According to r2SCAN ΔSCF on r2SCAN+rVV10 geometries, a surface Zn atom (bonded to 3 O, and to C of the adsorbate; 0.3 Å above the adsorbate-free surface's top heavy atom) beside the adsorbed product of the step AlMe2(OiPr) → AlMe(OiPr)* + Me* on adsorbate-free wurtzite-type ZnO(10-10) (0.75 nm⁻² coverage) (remark: its lab check passed, but had no case like this; the product may have lower forms) has a Zn 2p3/2 relative binding energy (substrate line set to zero) of -0.08 eV, an initial-state component of the Zn 2p3/2 binding energy shift with respect to the substrate line of 0.11 eV and a core-hole screening contribution to the Zn 2p3/2 BE shift relative to the substrate signal of -0.19 eV.